DFT results

compound	symmetry	case	functional	tensile surface stress averaged over directions [N/m]
Al1 As3 Sr3(100) surface	Cmce, #64	outermost layer 2 Sr, subsurface 2 As	r2SCAN+rVV10	0.8
ordered Hg₀.₅Cd₀.₅Te(010) surface	Cm, #8	outermost layer HgCdTe₂, subsurface HgCdTe₂	r2SCAN+rVV10	0.3
TeSe2	R-3m	(10-110) surface, ending in Se over Te	r2SCAN+rVV10	0.2
Ta₃AlC₂ MAX phase(101̄0) surface	-	outermost layer half a layer of TaAl, subsurface TaC	r²SCAN	1.3
Mn1 Na2 O7 P2(011̄) surface	P1̄, #2	outermost layer NaO, subsurface O	r2SCAN+U	0.6
ThSb	Fm-3m	(100) surface, ending in ThSb over ThSb	r2SCAN+rVV10	1.9
Ni5Ge	C2/m	(11-2) surface, ending in Ni5Ge over Ni5Ge	r²SCAN	2.9
Se2 Yb1(100) surface	P4/nmm, #129	outermost layer half a layer of Se2 Yb1, subsurface Se2 Yb1	r²SCAN	1.0